First-principles data

DFT-HSE06 predicts that S substituting for Mo in an isolated 2H-MoS₂ monolayer biaxially stretched by 2% (remark: a charge is only barely stable) has a stable charge state at midgap Fermi level of 0.00 e, a highest accessible stable charge state q of 1 e and a most negative stable charge state of -1 e.